compound	symmetry	case	method	Seebeck coefficient with 10¹⁸ electrons per cm³ at 300 K, with scattering in proportion to the density of states [μV/K]	Seebeck coefficient with 10¹⁸ holes per cm³ at 300 K, with scattering in proportion to the density of states [μV/K]
Cs2TlSbBr6	Fm-3m	temperature: 300, doping: 18	scattering in proportion to the density of states in r2SCAN with spin-orbit coupling	-214	191
SbAsTe3	P3m1	temperature: 300, doping: 18	scattering in proportion to the density of states in r2SCAN	-339	362